Cs2NiF6 (space group Fm-3m) / GGA-PBE / B0: 16 GPa